Computed values

Q: What does DFT-PBE give for AlGaInScO6 (Cm, monoclinic) (remark: doubtful: it includes the strain energy of another functional's geometry)?
A: The energy of mixing from ScGa2AlO6 and ScIn2AlO6 in the Cm structure is 40.82 meV/atom.